Simulation summary

Within HSE06 hybrid DFT, an Y_Sb center in stibnite antimony trisulfide [Pnma] (on the 4c site with 5 S neighbours at a mean 2.70 Å) is found to have a r_min(Y–S), charge state q = +2 of 2.69 Å, a displacement of Y from the lattice site in charge state +2 of 0.89 Å, a r_min(Y–S), charge state q = 0 of 2.75 Å, a displacement of Y from the lattice site in charge state 0 of 0.45 Å, a r_min(Y–S), charge state q = -2 of 2.74 Å and a displacement of Y from the lattice site in charge state -2 of 0.44 Å.